Calculated properties

* aqueous reaction NH2OH + H16OSi10 (SMILES O[SiH]1[SiH]2[SiH2][SiH]3[SiH2][SiH]([SiH2]2)[SiH2][SiH]1[SiH2]3) → H17NO2Si10 (SMILES NO[Si]1(O)[SiH]2[SiH2][SiH]3[SiH2][SiH]([SiH2]2)[SiH2][SiH]1[SiH2]3) + H2, un-ionized molecules at 1 M in pure water, without explicit solvation: DLPNO-CCSD(T)/CBS//B3LYP-D4 plus ωB97M-V/SMD solvation (remark: checked against only a few measurements) reaction free energy at 25 °C -64.5 kJ mol⁻¹
* aqueous transformation of the reactants H2O2 and Y(OH)2(OHf(OH)3)(H2O) into the products Hf(OH)3(OOH) and Y(OH)3(H2O), un-ionized molecules at 1 M in pure water, without explicit solvation: ωB97M-V/C-PCM//B3LYP-D4 (remark: checked against only a few measurements) reaction free energy at 25 °C 12.5 kJ mol⁻¹
* reaction Br2 + Al(OH)2(PH2)(H2O) → PH2Br + AlBr(OH)2(H2O) in aqueous solution, un-ionized molecules at 1 M in pure water, without explicit solvation: ωB97M-V/C-PCM//B3LYP-D4 (remark: checked against only a few measurements) reaction free energy at 25 °C -245.5 kJ mol⁻¹
* reaction S(O)2(OH)(OOH) + GeH2(OH)(SiH3) → H2SO4 + GeH2(OH)(OSiH3) in aqueous solution, un-ionized molecules at 1 M in pure water, without explicit solvation: LC-ωPBE-D3(BJ)/SMD//B3LYP-D4 (remark: checked against only a few measurements) reaction free energy at 25 °C -470.2 kJ mol⁻¹
* the aqueous reaction H2O + Zn(OH)(SeH)(H2O)2 → Zn(OH)2(H2O)2 + SeH2, undissociated molecules at 1 mol/L in pure water, no explicit solvent: LC-ωPBE-D3(BJ)/SMD//B3LYP-D4 (remark: checked against only a few measurements) reaction free energy at 25 °C 65.1 kJ mol⁻¹
* the aqueous reaction H2O2 + In(NH2)2(NH3)(NHIn(NH2)2(NH3)) → In(NH2)2(NH3)(OOH) + In(NH2)3(NH3), undissociated molecules at 1 mol/L in pure water, no explicit solvent: r2SCAN-D4/SMD//B3LYP-D4 (remark: checked against only a few measurements) reaction free energy at 25 °C -27.7 kJ mol⁻¹
* reaction SiHF2(SiH3) + S(O)2(OH)(OOH) → SiHF2(OSiH3) + H2SO4 in aqueous solution, un-ionized molecules at 1 M in pure water, without explicit solvation: DLPNO-CCSD(T)/CBS//B3LYP-D4 plus ωB97M-V/SMD solvation (remark: checked against only a few measurements) reaction free energy at 25 °C -583.8 kJ mol⁻¹
* reaction H2O2 + Se(GeH3)(GeH2OH) → H2O + Se(GeH3)(OGeH2OH) in aqueous solution, un-ionized molecules at 1 M in pure water, without explicit solvation: PBE0-D3(BJ)/SMD//B3LYP-D4 (remark: checked against only a few measurements) reaction free energy at 25 °C -175.4 kJ mol⁻¹
* the aqueous reaction H2O + H12OSi6 (SMILES O[SiH]1[SiH2][SiH2][SiH2][SiH2][SiH2]1) → SiH(OH)2(SiH2SiH2SiH2SiH2SiH3), undissociated molecules at 1 mol/L in pure water, no explicit solvent: ωB97M-V/SMD//B3LYP-D4 (remark: checked against only a few measurements) reaction free energy at 25 °C -79.5 kJ mol⁻¹, ΔE_elec of reaction -101.0 kJ mol⁻¹
* the aqueous reaction Cl2 + SiH(OSiH3)3 → HCl + SiCl(OSiH3)3, undissociated molecules at 1 mol/L in pure water, no explicit solvent: ωB97M-V/SMD//B3LYP-D4 (remark: checked against only a few measurements) reaction free energy at 25 °C -286.5 kJ mol⁻¹, ΔE_elec of reaction -286.7 kJ mol⁻¹
* the aqueous reaction Br2 + Cd(OH)(TeH)(H2O)2 → TeHBr + CdBr(OH)(H2O)2, undissociated molecules at 1 mol/L in pure water, no explicit solvent: ωB97M-V/C-PCM//B3LYP-D4 (remark: checked against only a few measurements) reaction free energy at 25 °C -140.0 kJ mol⁻¹
* aqueous reaction H2O + C6H8O3Si (SMILES O[Si](O)(O)c1ccccc1) → Si(OH)4 + C6H6 (SMILES c1ccccc1), un-ionized molecules at 1 M in pure water, without explicit solvation: DLPNO-CCSD(T)/CBS//B3LYP-D4 plus ωB97M-V/SMD solvation (remark: checked against only a few measurements) reaction free energy at 25 °C -109.7 kJ mol⁻¹
* the aqueous reaction SiF(OH)2(CH3) + H3PO4 → CH4 + SiF(OH)2(OP(O)(OH)2), undissociated molecules at 1 mol/L in pure water, no explicit solvent: DLPNO-CCSD(T)/CBS//B3LYP-D4 plus ωB97M-V/SMD solvation (remark: checked against only a few measurements) reaction free energy at 25 °C -84.2 kJ mol⁻¹
* reaction NH2OH + SiH3(GeH3) → GeH3(ONH2) + SiH4 in aqueous solution, un-ionized molecules at 1 M in pure water, without explicit solvation: DLPNO-CCSD(T)/CBS//B3LYP-D4 plus ωB97M-V/SMD solvation (remark: checked against only a few measurements) reaction free energy at 25 °C 1.0 kJ mol⁻¹
* aqueous reaction H3PO4 + Zn(OH)(SeH)(H2O)2 → Zn(OH)(OP(O)(OH)2)(H2O)2 + SeH2, un-ionized molecules at 1 M in pure water, without explicit solvation: LC-ωPBE-D3(BJ)/SMD//B3LYP-D4 (remark: checked against only a few measurements) reaction free energy at 25 °C -11.6 kJ mol⁻¹
* reaction Si(NH2)3(NHSiF3) + H2O → Si(NH2)4 + SiF3(OH) in aqueous solution, un-ionized molecules at 1 M in pure water, without explicit solvation: ωB97M-V/C-PCM//B3LYP-D4 (remark: checked against only a few measurements) reaction free energy at 25 °C -25.3 kJ mol⁻¹
* process HCl + In(NH2)2(NH3)(NHIn(NH2)2(NH3)) → InCl(NH2)2(NH3) + In(NH2)3(NH3) in the aqueous phase, un-ionized molecules at 1 M in pure water, without explicit solvation: r2SCAN-D4/SMD//B3LYP-D4 (remark: checked against only a few measurements) reaction free energy at 25 °C -123.9 kJ mol⁻¹
* reaction HOCl + SiH(GeH3)3 → HCl + SiH(GeH3)2(OGeH3) in aqueous solution, un-ionized molecules at 1 M in pure water, without explicit solvation: ωB97M-V/SMD//B3LYP-D4 (remark: checked against only a few measurements) reaction free energy at 25 °C -323.3 kJ mol⁻¹, ΔE_elec of reaction -326.7 kJ mol⁻¹
* aqueous transformation of the reactants H2O2 and Ga(OH)2(OGaCl2(H2O))(H2O) into the products GaCl2(OOH)(H2O) and Ga(OH)3(H2O), un-ionized molecules at 1 M in pure water, without explicit solvation: DLPNO-CCSD(T)/CBS//B3LYP-D4 plus ωB97M-V/SMD solvation (remark: checked against only a few measurements) reaction free energy at 25 °C 48.3 kJ mol⁻¹
* reaction Si(NH2)2(NHSiH3)2 + H2O2 → NH3 + Si(NH2)(OOH)(NHSiH3)2 in aqueous solution, un-ionized molecules at 1 M in pure water, without explicit solvation: DLPNO-CCSD(T)/CBS//B3LYP-D4 plus ωB97M-V/SMD solvation (remark: checked against only a few measurements) reaction free energy at 25 °C -33.7 kJ mol⁻¹
* conversion of SiF3(N(CH3)2) and H2O into CH3(NHCH3) and SiF3(OH) in water, un-ionized molecules at 1 M in pure water, without explicit solvation: ωB97M-V/SMD//B3LYP-D4 (remark: checked against only a few measurements) reaction free energy at 25 °C -48.0 kJ mol⁻¹, ΔE_elec of reaction -35.3 kJ mol⁻¹